DFT results

Crystal  Case  Theory  Remark  ¹⁷O C_Q [MHz]  Electric field gradient asymmetry parameter
low-density a-InGaZnO$_4$ (ρ = 5.24 g/cm³)  O atom (bonded to 1 In, 1 Ga and 1 Zn; 3.45 Å from the defect) at interstitial H (charge +1; as a hydroxyl; nearest metals In at 2.4 Å, In at 2.6 Å, Ga at 2.9 Å, Ga at 3.0 Å and Zn at 3.2 Å)  r2SCAN  such values missed their lab check; a learned potential made the glass  5.09  0.33